Computed values

orthorhombic Hf3ZrO8 (Amm2, orthorhombic), ε_[100] = -1.6%, uniaxial
functional: optB88-vdW
electron effective mass: 0.98 m_0

trigonal InAlP2 (P3m1, trigonal)
functional: MS2
electron effective mass: 0.36 m_0